Crystal & Symmetry & Functional & Remark & Result & measured \\
\hline
Ra2NiNpO6 & Fm-3m & r2SCAN+U & - & electron density of states mass 8.1 m_e; effective density of conduction states at 300 K 5.8e+20 per cm³; distance to the next conduction band of its spin 0.00 eV; distance to the conduction bottom of the other spin 0.21 eV; hole density of states mass 29 m_e; effective density of valence states at 300 K 4e+21 per cm³ & - \\
Sr6BiO8 & Fm-3m & r2SCAN meta-GGA & - & absorption of a small sphere in water (400 to 700 nm) 2.7 μm²/μm³; absorption of a small sphere in water (700 to 1350 nm) 0.24 μm²/μm³ & - \\
BiCuP2Se6 & P-31c & r2SCAN + spin-orbit coupling & - & valence spin splitting 0.00 meV; valence spin splitting coefficient α 0.00 eV Å; conduction spin splitting 0.00 meV; conduction spin splitting coefficient α 0.00 eV Å & - \\
Cu2HgSnTeS3 & Cm & r2SCAN meta-GGA & - & interband ε2 (0.5 eV) 3.8; interband ε2 (0.75 eV) 4.0; interband ε2 (1 eV) 4.5; interband ε2 (1.25 eV) 5.4; interband ε2 (1.5 eV) 7.4; interband ε2 (2 eV) 5.9 & - \\
Ba2Au6GaAl & C2/m & r2SCAN meta-GGA & - & states at the Fermi level per eV per atom of its element (Ba 5d) 0.45; states at the Fermi level per eV per atom of its element (Au 5d) 0.057; states at the Fermi level per eV per atom of its element (Ga 4s) 0.057; states at the Fermi level per eV per atom of its element (Ga 4p) 0.48; states at the Fermi level per eV per atom of its element (Al 3p) 0.46 & - \\
PdIn8Sn2 & C2/m & r2SCAN meta-GGA & - & elastic constant (C11) 56.4 GPa; elastic constant (C12) 33.9 GPa; elastic constant (C13) 44.6 GPa; elastic constant (C22) 60.5 GPa; elastic constant (C23) 39.4 GPa; elastic constant (C33) 61.8 GPa & - \\
Pd7Se4 & P21212 & r2SCAN meta-GGA & - & bulk modulus 120 GPa & - \\
CrB2 & P63/mmc & r2SCAN meta-GGA & metallic, and in good metals electrons carry most of the heat & bulk over shear modulus 1.13; longitudinal sound speed 10.9 km/s; transverse sound speed 6.92 km/s; mean sound speed 7.61 km/s; Debye temperature 1144 K; minimum lattice thermal conductivity 3.5 W/(m K) & CrB2 (P6/mmm): Debye temperature = 726 K \\
Hf3TiZn12 & P4/mmm & r2SCAN meta-GGA & - & sizes of spin moments (with spin-orbit coupling, Ti) 0.73 μB & - \\
Sc3CuZn2 & Cmmm & r2SCAN meta-GGA & - & colour CIELAB (L*) 72; colour CIELAB (a*) 1; colour CIELAB (b*) 1; colour CIELAB (C*) 1 & - \\
Rb2PuBr4F2 & C2/m & r2SCAN+rVV10 shifted to the HSE06 gap & - & refractive index at long wavelengths 1.77; electronic permittivity 3.13; refractive index at 589 nm 1.83; birefringence at long wavelengths 0.158; birefringence at 589 nm 0.219; onset of direct absorption at 1 per μm 2.51 eV & - \\
Mg2V4O9 & C2/c & r2SCAN+U & - & mean Bader charge (Mg) 1.76 e; mean Bader charge (V) 2.08 e; mean Bader charge (O) -1.31 e & - \\